First-principles data

crystal; symmetry; system; functional; remark; result
Cs3Na6SbAs2O12; I222, No. 23; sheared by +3% between the [010] and [001] axes; r2SCAN; doubtful; hole mass (harmonic mean over directions) 2.307 m_e
YbHOSe; P21/m, No. 11; -; HSE12s; doubtful; hole mass (harmonic mean over directions) 0.707 m_e
Hf2TiPd2Ni2Sb4; Pm, No. 6; -; PET-OMat-S (machine-learned potential); without LO-TO splitting; highest zone-center phonon 235 cm⁻¹
Ag2CdSiSTe3; Cm, No. 8; Cm chemical order, 50% hetero-pairs; PBEsol+D3; doubtful: it includes the strain energy of another functional's geometry; energy relative to the Cm order with 67% unlike pairs 6.630 meV/atom
Co3CuAl2; Cm, No. 8; -; PBEsol+DMFT; -; "largest lasting moment of a d shell in the paramagnet 0.724 μB; largest instantaneous moment of a d shell 1.533 μB; mass enhancement of the quasiparticles 2.011"
KAgMnCl6; P312, No. 149; -; r2SCAN+rVV10; -; largest spin moment on one atom 3.058 μB
Np; P4/nmm; +3.6% biaxial strain in the (001) plane; r2SCAN; -; "density of states within about 0.2 eV of the Fermi level 2.568 states/eV per atom; mean Fermi velocity 1.812 10⁵ m/s; energy relative to the unstrained cell 70.47 meV/atom; mean in-plane stress, positive in tension 14.62 GPa"
ordered Cd0.5Hg0.5S; P21, No. 4; -; HSE06; -; calculated band gap 1.27 eV
FeCu7; I4/mmm, No. 139; -; PBEsol; -; "density 9.138 g/cm³; mean distance to the nearest neighbour 2.517 Å; lattice constant a 3.585 Å; lattice constant c 14.16 Å; mean distance from the Cu site to its 12 nearest neighbours 2.524 Å"
MnNb2S4Se2; P3m1, No. 156; collinear AFM, moments changing sign from one (0001) plane to the next; HSE06; -; calculated band gap 0.00 eV
BaPtSi3; I4mm, No. 107; -; AM05; -; density of states within about 0.2 eV of the Fermi level 0.342 states/eV per atom
Co2AlGa2; P-3m1, No. 164; in the unit cell of Co2AlSi2; r2SCAN; -; "density of states within about 0.2 eV of the Fermi level 0.688 states/eV per atom; shear modulus (Hill average) 100.9 GPa; Young's modulus (Hill average) 265.2 GPa; elastic constant C11 364.6 GPa; elastic constant C12 171.7 GPa; elastic constant C13 129.6 GPa"
Pb3S2Br2; C2/m, No. 12; -; MS1; -; electron effective mass 0.34 electron masses
V3FeN; Cmcm, No. 63; -; LDA; -; density of states within about 0.2 eV of the Fermi level 1.033 states/eV per atom
Ti5Mo6Cu; Immm; -; r2SCAN+rVV10; -; density of states within about 0.4 eV of the Fermi level 1.188 states/eV per atom
Ga5AlN6; Pmm2, No. 25; -; GFN1-xTB (tight binding); -; bulk modulus 98 GPa